1. CuH (P63mc), (10-10) surface, 4.9 Å film: DFT-PBE calculated E$_{gap}$ 0.21 eV
2. ordered Hf$_{0.25}$Ti$_{0.75}$, slab cut parallel to the (0001) plane, about 9 Å thick, with Al for the outermost Hf: DFT-PBEsol calculated E$_{gap}$ 0.00 eV